{"formula": "GaTi2Ge3", "sg": "Amm2", "case": "biaxial ε_∥ = +2.4%, (001) plane", "xc": "r²SCAN", "DOS within ~0.2 eV of E_F [states/eV per atom]": 0.332, "E_strained − E_unstrained [meV atom⁻¹]": 15.96, "mean in-plane stress σ_∥ (positive = tensile) [GPa]": 6.348}
{"formula": "MnRuRhGe", "sg": "F-43m", "xc": "HSE12", "DOS within ~0.2 eV of E_F [states/eV per atom]": 0.268, "spin polarisation in the vicinity of the Fermi level [%]": 50.12, "polycrystalline shear modulus in the Voigt-Reuss-Hill approximation [GPa]": 111.8, "E_VRH [GPa]": 286.3, "elastic constant C11 [GPa]": 356.9, "elastic constant C12 [GPa]": 148.2}
{"formula": "RhIrW2", "sg": "P4/mmm", "xc": "HSE", "DOS within ~0.2 eV of E_F [states/eV per atom]": 0.307, "mean Fermi velocity ⟨v_F⟩ [10⁵ m/s]": 10.20}
{"formula": "Ge2N2O", "sg": "I4/mmm", "xc": "GGA-PBEsol", "DOS within ~0.2 eV of E_F [states/eV per atom]": 0.128}
{"formula": "AgY2Ge", "sg": "Amm2", "case": "fixed Y2AgSi cell", "xc": "HSE", "DOS within ~0.2 eV of E_F [states/eV per atom]": 0.450, "mean Fermi velocity ⟨v_F⟩ [10⁵ m/s]": 3.498}
{"formula": "TaHfMoC3", "sg": "Imm2", "xc": "MS-B86bl", "DOS within ~0.2 eV of E_F [states/eV per atom]": 0.375}
{"formula": "WZrSi", "sg": "P-62m", "xc": "r²SCAN", "DOS within ~0.2 eV of E_F [states/eV per atom]": 0.970}
{"formula": "AlIr2HfSr", "sg": "I-4m2", "xc": "PBEsol+SOC", "DOS within ~0.2 eV of E_F [states/eV per atom]": 0.537}
{"formula": "Ge3Al5", "sg": "Cmmm", "xc": "r²SCAN", "remark": "doubtful", "DOS within ~0.2 eV of E_F [states/eV per atom]": 0.369}
{"formula": "ZrAuAl", "sg": "P63/mmc", "xc": "DFT-LDA", "DOS within ~0.2 eV of E_F [states/eV per atom]": 0.805}
{"formula": "Mn3Sn2Al", "sg": "Cmmm", "xc": "HSE", "remark": "not the ground state", "DOS within ~0.2 eV of E_F [states/eV per atom]": 0.450, "spin polarisation in the vicinity of the Fermi level [%]": -28.30, "max. atomic spin moment m_s [μB]": 4.483}
{"formula": "In2Al2N3Sb", "sg": "Cm", "xc": "HISS+SOC", "DOS within ~0.2 eV of E_F [states/eV per atom]": 0.085}